Calculated properties

ordered Ge₂.₅Si₁.₅C (R3m, #160) was studied in HSE03, where its atomic volume equals 17 Å³ per atom. Within DFT-PBEsol, Hf₂Ti₂CN₃ (P3̄m1, #164) (fixed Hf₂Zr₂CN₃ cell) is found to have a density of states within about 0.2 eV of the Fermi energy of 0.339 states/eV per atom. Within DFT-HSE06, LiScAuAl (F4̄3m, #216) is found to have a ΔH_f of -0.7 eV per atom. α-Zn₂V₂O₇ (C2/c, #15) was studied in HISS, where its calculated VBM–CBM gap equals 4.7 eV. Within rVV10, As₄S₃O (P1, #1) (biaxial ε_∥ = +1.5%, (001) plane) (remark: without LO-TO splitting) is found to have a highest Γ-point phonon frequency of 456 cm-1. VSi (P213) was studied in DFT-PBEsol, where its density of states within about 0.2 eV of the Fermi energy equals 0.496 states/eV per atom, its G_Hill equals 90.94 GPa, its Young's modulus (Voigt–Reuss–Hill average) equals 235.6 GPa, its elastic stiffness c11 equals 329.4 GPa, its elastic stiffness c12 equals 123.3 GPa and its elastic stiffness c44 equals 83.68 GPa. KLiSnS₂ (C2/m, #12) (under 3 GPa) was studied in DFT-HSE06, where its atomic volume equals 24 Å³ per atom. Within HISS, K₄SnGeSe₂Te₂ (Pm, #6) is found to have an atomic volume of 38 Å³ per atom.